Simulation summary

| Compound | Space group | System | Theory | Remark | Result |
|---|---|---|---|---|---|
| Bi2Se2Te | Immm | - | GFN1-xTB (tight binding) | - | energy relative to the R-3m structure 72.14 meV/atom |
| ordered Mg₀.₅Hg₀.₅S | #26 | - | WC | doubtful: it includes the strain energy of another functional's geometry | energy relative to the R-3m structure -34.91 meV/atom |
| 2H delafossite AgAlO₂ | - | - | SCAN+rVV10 | - | energy relative to the R-3m structure 0.05 meV/atom |
| AgRhS2 | P3m1 | - | DFT (PBEsol) | - | energy relative to the R-3m structure 66.60 meV/atom; hole mass (harmonic mean over directions) 0.917 m_e |
| NaN3 | R-3m | started as R3m | WC | - | energy relative to the R-3m structure 0.00 meV/atom |
| SiP | #160 | - | r2SCAN+D3(BJ) | - | energy relative to the R-3m structure 0.41 meV/atom |
| CaMgS₂ | #123 | - | RPA@r2SCAN | - | energy relative to the R-3m structure 53.43 meV/atom |
| GaSe | #225 | - | HSE06+D3(BJ) | doubtful: it includes the strain energy of another functional's geometry | energy relative to the R-3m structure 228.5 meV/atom |
| ordered BaS₀.₅Te₀.₅ | #123 | - | DFT (PBEsol) | - | energy relative to the R-3m structure 60.61 meV/atom |
| 2H-CuGaO₂ | - | - | B1WC | doubtful: it includes the strain energy of another functional's geometry | energy relative to the R-3m structure 0.36 meV/atom |
| BSe | #42 | - | DFT-LDA | doubtful: it includes the strain energy of another functional's geometry | energy relative to the R-3m structure 17.19 meV/atom |
| ScAuS₂ | #160 | - | PET-MAD-S 1.6 (machine-learned potential) | - | energy relative to the R-3m structure 131.7 meV/atom |
| Y₂C | #164 | - | AM05 | doubtful: it includes the strain energy of another functional's geometry | energy relative to the R-3m structure 22.19 meV/atom |
| Sc₂SbTe | #160 | - | HSE06 hybrid DFT | doubtful: it includes the strain energy of another functional's geometry | energy relative to the R-3m structure 47.02 meV/atom |
| AgAlS2 | P3m1 | - | RPA@r2SCAN | - | energy relative to the R-3m structure 14.58 meV/atom |
| Bi₂Te₃ | #160 | - | PET-MAD-S 1.6+D3(BJ) (machine-learned potential) | - | energy relative to the R-3m structure 2.28 meV/atom |
| ordered BaSe₀.₅Te₀.₅ | #123 | - | DFT-LDA | - | energy relative to the R-3m structure 25.56 meV/atom |
| ordered Mg₀.₅Cd₀.₅O | #59 | - | DFT-LDA | doubtful: it includes the strain energy of another functional's geometry | energy relative to the R-3m structure 11.27 meV/atom |
| Sb2S2Te | C2/m | - | HSE06+D3(BJ) | doubtful: it includes the strain energy of another functional's geometry | energy relative to the R-3m structure 6.00 meV/atom |